Calculated properties

Task: estimate the DFT (PBEsol) result for Ge2SiSn (space group R3m, rhombohedral).
Answer: cell volume per atom 24.8 Å^3/atom

Task: estimate the DFT (PBEsol) result for N2OZr2 (space group Pnma, orthorhombic).
Answer: cell volume per atom 11.1 Å^3/atom